Simulation summary

Within r²SCAN, TaAl3 (I4/mmm) (D022 structure, in compression along [100], other stresses relaxed) is found to have a distance between the Ta-Al neighbours that the load stretches most (at 14% compressive strain) of 3.045 Å.